Computed values

Task: estimate the PET-MAD-S 1.6 (machine-learned potential) result for In$_{2}$AlP$_{2}$N (P3m1) (remark: doubtful: the cell is unstable against strain in DFT).
Answer: elastic stiffness coefficient c$_{11}$ 53.65 GPa, elastic stiffness coefficient c$_{12}$ 123.3 GPa, elastic stiffness coefficient c$_{13}$ 55.87 GPa, elastic stiffness coefficient c$_{33}$ 192.9 GPa and elastic stiffness coefficient c$_{44}$ 28.92 GPa

Task: estimate the SevenNet-l3i5 (machine-learned potential) result for barium cobalt platinum phosphide (BaCoPtP$_{2}$) (I$\bar{4}$m2).
Answer: elastic stiffness coefficient c$_{11}$ 157.5 GPa, elastic stiffness coefficient c$_{12}$ 45.52 GPa, elastic stiffness coefficient c$_{13}$ 65.82 GPa, elastic stiffness coefficient c$_{33}$ 104.5 GPa and elastic stiffness coefficient c$_{44}$ -22.61 GPa

Task: estimate the MACE-MPA-0 (machine-learned potential) result for SrMgAsBr (P4/nmm).
Answer: elastic stiffness coefficient c$_{11}$ 42.93 GPa, elastic stiffness coefficient c$_{12}$ 22.89 GPa, elastic stiffness coefficient c$_{13}$ 15.95 GPa, elastic stiffness coefficient c$_{33}$ 36.64 GPa and elastic stiffness coefficient c$_{44}$ -3.16 GPa

Task: estimate the LDA result for Ca$_{2}$SiTe$_{4}$ (I$\bar{4}$2m) (remark: doubtful: the cell is unstable against strain in DFT).
Answer: elastic stiffness coefficient c$_{11}$ 30.82 GPa, elastic stiffness coefficient c$_{12}$ 7.55 GPa, elastic stiffness coefficient c$_{13}$ 5.50 GPa, elastic stiffness coefficient c$_{33}$ 10.91 GPa and elastic stiffness coefficient c$_{44}$ -5.99 GPa

Task: estimate the HSE06 result for the Sr-Zn compound Sr$_{4}$Zn (Pm$\bar{3}$m).
Answer: elastic stiffness coefficient c$_{11}$ 8.43 GPa, elastic stiffness coefficient c$_{12}$ 17.41 GPa and elastic stiffness coefficient c$_{44}$ 5.18 GPa

Q: What does PET-OMat-S (machine-learned potential) give for lanthanum palladium phosphide (LaPdP) (F$\bar{4}$3m)?
A: The elastic stiffness coefficient c$_{11}$ is 140.4 GPa, the elastic stiffness coefficient c$_{12}$ is 66.09 GPa and the elastic stiffness coefficient c$_{44}$ is -3.16 GPa.

Task: estimate the MACE-MPA-0 (machine-learned potential) result for PdFeOTe (P4/nmm).
Answer: elastic stiffness coefficient c$_{11}$ 173.8 GPa, elastic stiffness coefficient c$_{12}$ 117.4 GPa, elastic stiffness coefficient c$_{13}$ 49.30 GPa, elastic stiffness coefficient c$_{33}$ 104.3 GPa, elastic stiffness coefficient c$_{44}$ 5.63 GPa and Poisson's ratio from the Hill-averaged bulk and shear moduli 0.385

Task: estimate the PBEsol result for LaNbS4 (I41/a) (remark: doubtful: the cell is unstable against strain in DFT).
Answer: elastic stiffness coefficient c$_{11}$ 91.08 GPa, elastic stiffness coefficient c$_{12}$ 55.23 GPa, elastic stiffness coefficient c$_{13}$ 45.65 GPa, elastic stiffness coefficient c$_{33}$ 77.21 GPa and elastic stiffness coefficient c$_{44}$ 10.71 GPa

Q: What does PET-OMAD-S (machine-learned potential) give for the Mg-Zn-Cd-Hg compound Mg$_{4}$ZnCd$_{3}$Hg$_{4}$ (P$\bar{4}$3m)?
A: The elastic stiffness coefficient c$_{11}$ is 44.44 GPa, the elastic stiffness coefficient c$_{12}$ is 45.55 GPa and the elastic stiffness coefficient c$_{44}$ is 1.09 GPa.

Task: estimate the PBEsol result for the Cu-Rh-Ti compound CuRh$_{4}$Ti$_{5}$ (P4/mmm) (remark: doubtful: the cell is unstable against strain in DFT).
Answer: elastic stiffness coefficient c$_{11}$ 184.4 GPa, elastic stiffness coefficient c$_{12}$ 214.6 GPa, elastic stiffness coefficient c$_{13}$ 178.8 GPa, elastic stiffness coefficient c$_{33}$ 220.9 GPa and elastic stiffness coefficient c$_{44}$ 64.67 GPa

Task: estimate the MACE-MPA-0 (machine-learned potential) result for Fe4Co5 (I4/mmm).
Answer: elastic stiffness coefficient c$_{11}$ 275.1 GPa, elastic stiffness coefficient c$_{12}$ 42.91 GPa, elastic stiffness coefficient c$_{13}$ 127.5 GPa, elastic stiffness coefficient c$_{33}$ 184.7 GPa and elastic stiffness coefficient c$_{44}$ 105.5 GPa

Task: estimate the PET-OMAD-S (machine-learned potential) result for B2Al3N3P2 (R3m).
Answer: elastic stiffness coefficient c$_{11}$ 165.9 GPa, elastic stiffness coefficient c$_{12}$ 119.3 GPa, elastic stiffness coefficient c$_{13}$ 138.5 GPa, elastic stiffness coefficient c$_{33}$ 365.1 GPa and elastic stiffness coefficient c$_{44}$ 41.71 GPa

Task: estimate the MACE-MPA-0 (machine-learned potential) result for cadmium bismuth oxide (Cd$_{4}$Bi$_{2}$O) (I4/mmm).
Answer: elastic stiffness coefficient c$_{11}$ 78.27 GPa, elastic stiffness coefficient c$_{12}$ 51.01 GPa, elastic stiffness coefficient c$_{13}$ 54.43 GPa, elastic stiffness coefficient c$_{33}$ 105.0 GPa and elastic stiffness coefficient c$_{44}$ 0.05 GPa

Task: estimate the PET-OMat-S (machine-learned potential) result for lanthanum silver cadmium antimonide (LaAgCdSb$_{2}$) (P3m1) (remark: doubtful: the cell is unstable against strain in DFT).
Answer: elastic stiffness coefficient c$_{11}$ 80.82 GPa, elastic stiffness coefficient c$_{12}$ 33.27 GPa, elastic stiffness coefficient c$_{13}$ 32.49 GPa, elastic stiffness coefficient c$_{33}$ 72.81 GPa and elastic stiffness coefficient c$_{44}$ -4.56 GPa

Task: estimate the PET-OMat-S (machine-learned potential) result for the Nb-Ni compound Nb$_{3}$Ni$_{2}$ (I4/mmm).
Answer: elastic stiffness coefficient c$_{11}$ 257.2 GPa, elastic stiffness coefficient c$_{12}$ 119.8 GPa, elastic stiffness coefficient c$_{13}$ 136.0 GPa, elastic stiffness coefficient c$_{33}$ 250.3 GPa and elastic stiffness coefficient c$_{44}$ 72.95 GPa

Q: What does PET-OMAD-S (machine-learned potential) give for KCuInGaTe$_{4}$ (I$\bar{4}$)?
A: The elastic stiffness coefficient c$_{11}$ is 50.52 GPa, the elastic stiffness coefficient c$_{12}$ is 36.00 GPa, the elastic stiffness coefficient c$_{13}$ is 29.33 GPa, the elastic stiffness coefficient c$_{33}$ is 26.28 GPa and the elastic stiffness coefficient c$_{44}$ is -11.60 GPa.

Task: estimate the PET-OMat-S (machine-learned potential) result for zinc nickel hydride (ZnNiH$_{3}$) (Pm$\bar{3}$m) (remark: doubtful: the cell is unstable against strain in DFT).
Answer: elastic stiffness coefficient c$_{11}$ 191.1 GPa, elastic stiffness coefficient c$_{12}$ 62.60 GPa and elastic stiffness coefficient c$_{44}$ -13.67 GPa

Q: What does SevenNet-l3i5 (machine-learned potential) give for magnesium platinum palladium silicide (MgPtPdSi) (F$\bar{4}$3m)?
A: The elastic stiffness coefficient c$_{11}$ is 118.1 GPa, the elastic stiffness coefficient c$_{12}$ is 141.2 GPa and the elastic stiffness coefficient c$_{44}$ is -0.62 GPa.

Task: estimate the PET-OMat-S (machine-learned potential) result for the Fe-Ga compound Fe$_{7}$Ga (Fm$\bar{3}$m).
Answer: elastic stiffness coefficient c$_{11}$ 94.20 GPa, elastic stiffness coefficient c$_{12}$ 149.1 GPa and elastic stiffness coefficient c$_{44}$ 71.59 GPa

Q: What does PET-OMat-S (machine-learned potential) give for indium gallium boride (In$_{2}$GaB$_{6}$) (R$\bar{3}$m)?
A: The elastic stiffness coefficient c$_{11}$ is 331.3 GPa, the elastic stiffness coefficient c$_{12}$ is 126.1 GPa, the elastic stiffness coefficient c$_{13}$ is 58.25 GPa, the elastic stiffness coefficient c$_{33}$ is 127.7 GPa and the elastic stiffness coefficient c$_{44}$ is -22.78 GPa.

Task: estimate the PBEsol+D3(BJ) result for NaIF$_{2}$ (P6$_{3}$/mmc) (remark: doubtful: the cell is unstable against strain in DFT).
Answer: elastic stiffness coefficient c$_{11}$ 43.75 GPa, elastic stiffness coefficient c$_{12}$ 14.00 GPa, elastic stiffness coefficient c$_{13}$ 18.01 GPa, elastic stiffness coefficient c$_{33}$ 56.26 GPa and elastic stiffness coefficient c$_{44}$ -37.63 GPa

Q: What does LDA give for KBrI$_{2}$ (P6$_{3}$/mmc)?
A: The elastic stiffness coefficient c$_{11}$ is 7.49 GPa, the elastic stiffness coefficient c$_{12}$ is 8.71 GPa, the elastic stiffness coefficient c$_{13}$ is 10.63 GPa, the elastic stiffness coefficient c$_{33}$ is 28.22 GPa and the elastic stiffness coefficient c$_{44}$ is 0.13 GPa.

Q: What does PBEsol give for the Mn-Rh-Pt-Ga compound MnRhPtGa (F$\bar{4}$3m) (remark: doubtful: the cell is unstable against strain in DFT)?
A: The elastic stiffness coefficient c$_{11}$ is 151.3 GPa, the elastic stiffness coefficient c$_{12}$ is 236.8 GPa and the elastic stiffness coefficient c$_{44}$ is 108.3 GPa.

Task: estimate the PET-OMAD-S (machine-learned potential) result for Pb$_{3}$HgSe$_{2}$Te$_{2}$ (R$\bar{3}$m).
Answer: elastic stiffness coefficient c$_{11}$ 47.41 GPa, elastic stiffness coefficient c$_{12}$ 61.08 GPa, elastic stiffness coefficient c$_{13}$ 37.73 GPa, elastic stiffness coefficient c$_{33}$ 72.70 GPa and elastic stiffness coefficient c$_{44}$ -7.06 GPa

Task: estimate the PBEsol result for PdIn2 (R-3m) (remark: doubtful: the cell is unstable against strain in DFT).
Answer: elastic stiffness coefficient c$_{11}$ 77.38 GPa, elastic stiffness coefficient c$_{12}$ 68.39 GPa, elastic stiffness coefficient c$_{13}$ 65.12 GPa, elastic stiffness coefficient c$_{33}$ 139.2 GPa and elastic stiffness coefficient c$_{44}$ -18.30 GPa

Q: What does PET-OMat-S (machine-learned potential) give for calcium beryllium phosphide (CaBe$_{5}$P$_{4}$) (P$\bar{3}$m1)?
A: The elastic stiffness coefficient c$_{11}$ is 140.7 GPa, the elastic stiffness coefficient c$_{12}$ is 82.49 GPa, the elastic stiffness coefficient c$_{13}$ is 36.36 GPa, the elastic stiffness coefficient c$_{33}$ is 186.4 GPa and the elastic stiffness coefficient c$_{44}$ is -80.02 GPa.

Q: What does PET-OMAD-S (machine-learned potential) give for the Mo-Cu compound MoCu (P4/mmm)?
A: The elastic stiffness coefficient c$_{11}$ is 328.0 GPa, the elastic stiffness coefficient c$_{12}$ is 171.7 GPa, the elastic stiffness coefficient c$_{13}$ is 153.3 GPa, the elastic stiffness coefficient c$_{33}$ is 280.7 GPa and the elastic stiffness coefficient c$_{44}$ is 121.8 GPa.

Q: What does PBEsol give for lanthanum gallium germanide (La$_{2}$GaGe) (Fm$\bar{3}$m) (remark: doubtful: the cell is unstable against strain in DFT)?
A: The elastic stiffness coefficient c$_{11}$ is 45.59 GPa, the elastic stiffness coefficient c$_{12}$ is 69.16 GPa and the elastic stiffness coefficient c$_{44}$ is 18.87 GPa.

Task: estimate the PBEsol result for RbClF$_{2}$ (R$\bar{3}$m).
Answer: elastic stiffness coefficient c$_{11}$ 22.52 GPa, elastic stiffness coefficient c$_{12}$ 13.02 GPa, elastic stiffness coefficient c$_{13}$ 13.07 GPa, elastic stiffness coefficient c$_{33}$ 20.11 GPa and elastic stiffness coefficient c$_{44}$ -1.26 GPa

Q: What does HSE06 give for lithium gallium fluoride (Li$_{2}$GaF$_{5}$) (P4/mmm) (remark: doubtful: the cell is unstable against strain in DFT)?
A: The elastic stiffness coefficient c$_{11}$ is 63.54 GPa, the elastic stiffness coefficient c$_{12}$ is 4.94 GPa, the elastic stiffness coefficient c$_{13}$ is 4.57 GPa, the elastic stiffness coefficient c$_{33}$ is 158.9 GPa and the elastic stiffness coefficient c$_{44}$ is -86.94 GPa.

Task: estimate the EAM (force field) result for the Ni-Cu-Mg compound Ni$_{2}$CuMg$_{3}$ (P$\bar{3}$m1).
Answer: elastic stiffness coefficient c$_{11}$ 134.7 GPa, elastic stiffness coefficient c$_{12}$ 69.70 GPa, elastic stiffness coefficient c$_{13}$ 48.87 GPa, elastic stiffness coefficient c$_{33}$ 157.5 GPa and elastic stiffness coefficient c$_{44}$ 15.15 GPa

Q: What does SevenNet-0 (machine-learned potential) give for ordered ScTe$_{0.5}$Se$_{1.5}$ (P$\bar{4}$m2)?
A: The elastic stiffness coefficient c$_{11}$ is 102.1 GPa, the elastic stiffness coefficient c$_{12}$ is 110.7 GPa, the elastic stiffness coefficient c$_{13}$ is 57.01 GPa, the elastic stiffness coefficient c$_{33}$ is 95.22 GPa and the elastic stiffness coefficient c$_{44}$ is 8.24 GPa.